## tetragonal tantalum silicide Ta2Si (space group I4/mcm, No. 140), +3% biaxial strain in the (110) plane
GGA-PBEsol results
perpendicular strain ε⊥ along the (110) normal: -2.031 %

## tetragonal B2NP (space group I-42d, No. 122), +1% biaxial strain in the (110) plane
GGA-PBEsol results
perpendicular strain ε⊥ along the (110) normal: -0.273 %

## CuAu-ordered Ga0.5Al0.5As (space group P-4m2, No. 115), -1.2% biaxial strain in the (110) plane
GGA-PBEsol results
perpendicular strain ε⊥ along the (110) normal: 1.158 %

## tetragonal Al2BAs3 (space group I-4m2, No. 119), -1.5% biaxial strain in the (110) plane
GGA-PBEsol results
perpendicular strain ε⊥ along the (110) normal: 1.445 %